germanium-IV, (110) surface, 4.9-Å-thick slab passivated with hydrogen by DFT (PBE) => theoretical minimum direct band gap 1.646 eV
GaAlS3 in C2/m, #12, (001) surface, film thickness 6.9 Å by HSE06@PBE => theoretical minimum direct band gap 3.107 eV